Calculated properties

According to GFN1-xTB (tight binding), GeSi9 in R3m has an effective mass of electrons of 0.34 mₑ.